{"compound": "W3MoS8", "system": "2D sheet, uniaxial strain of +2% in the sheet plane, transverse to the shortest primitive vector, no Poisson relaxation", "method": "DFT-PBEsol", "E_vac − E_CBM [eV]": 4.1}
{"compound": "Mg2SnBr6", "system": "2D sheet, both in-plane lattice constants changed by +1.6%", "method": "r²SCAN+rVV10", "E_vac − E_CBM [eV]": 3.3}
{"compound": "NbOBrI", "system": "2D sheet, both in-plane lattice constants changed by +3%", "method": "SCAN", "E_vac − E_CBM [eV]": 4.2}
{"compound": "GeS", "system": "2D sheet", "method": "DFT-PBEsol", "E_vac − E_CBM [eV]": 3.3}
{"compound": "WMoS4", "system": "sheet", "method": "DFT (LDA)", "E_vac − E_CBM [eV]": 4.4}
{"compound": "Na2H6SnSe6", "system": "sheet", "method": "DFT-PBEsol", "E_vac − E_CBM [eV]": 3.5}
{"compound": "MoS2", "system": "2D sheet, both in-plane lattice constants changed by +4%", "method": "DFT-PBE", "E_vac − E_CBM [eV]": 4.9}
{"compound": "Sb2Te3", "system": "2D sheet", "method": "optB88-vdW", "E_vac − E_CBM [eV]": 4.5}
{"compound": "Sb3GaSe4Te2", "system": "2D sheet, both in-plane lattice constants changed by +6%", "method": "PBE0@PBE", "remark": "doubtful", "E_vac − E_CBM [eV]": 4.2}
{"compound": "In2SeS", "system": "2D sheet", "method": "revPBE+D3(BJ)", "remark": "doubtful", "E_vac − E_CBM [eV]": 4.4}
{"compound": "SnPtS4", "system": "2D sheet, both in-plane lattice constants changed by +0.5%", "method": "DFT (LDA)", "E_vac − E_CBM [eV]": 5.2}
{"compound": "PdPtSe2S2", "system": "2D sheet, uniaxial strain of +2.25% parallel to the shortest primitive vector", "method": "optB88-vdW", "E_vac − E_CBM [eV]": 4.4}
{"compound": "SbI3", "system": "2D sheet, both in-plane lattice constants changed by +0.8%", "method": "DFT-r2SCAN", "E_vac − E_CBM [eV]": 4.0}
{"compound": "W2S3Se", "system": "2D sheet", "method": "DFT-PBEsol", "E_vac − E_CBM [eV]": 3.7}
{"compound": "W2SeTe3", "system": "2D sheet", "method": "PW91", "remark": "doubtful", "E_vac − E_CBM [eV]": 3.7}
{"compound": "Sb4SeTe5", "system": "2D sheet", "method": "DFT-PBE", "E_vac − E_CBM [eV]": 4.4}
{"compound": "ScSb3Te6", "system": "2D sheet", "method": "DFT-PBEsol", "remark": "doubtful", "E_vac − E_CBM [eV]": 4.5}
{"compound": "InSbSe2Te", "system": "sheet", "method": "DFT-PBEsol", "remark": "doubtful", "E_vac − E_CBM [eV]": 5.0}
{"compound": "Mo2SeS3", "system": "2D sheet", "method": "PW91", "E_vac − E_CBM [eV]": 4.0}
{"compound": "Sn2SSe", "system": "2D sheet", "method": "DFT-HSE06", "E_vac − E_CBM [eV]": 3.1}
{"compound": "SnPtS2Se2", "system": "2D sheet, both in-plane lattice constants changed by +1.2%", "method": "HSEsol", "remark": "doubtful", "E_vac − E_CBM [eV]": 4.9}
{"compound": "W3S5Te", "system": "2D sheet", "method": "DFT-r2SCAN", "remark": "doubtful", "E_vac − E_CBM [eV]": 3.3}
{"compound": "InBiSb4Se6Te3", "system": "2D sheet", "method": "RPBE", "remark": "doubtful", "E_vac − E_CBM [eV]": 4.5}
{"compound": "WSSe", "system": "2D sheet", "method": "SCAN", "remark": "doubtful", "E_vac − E_CBM [eV]": 4.3}